Calculated properties

Q: What does PBE0-D3(BJ) give for the gas-phase reaction Ni(CO)3(PH3) → Ni(CO)3 + PH3?
A: The Ni-P distance to the leaving ligand in the reactant is 2.191 Å, the total Wiberg-Mayer bond order to the leaving ligand is 0.30, the relaxed force constant of the bond that breaks is 124 N/m, the Bader charge on the leaving ligand in the reactant is 0.14 e and the electronic dissociation energy to unrelaxed fragments is 137 kJ/mol.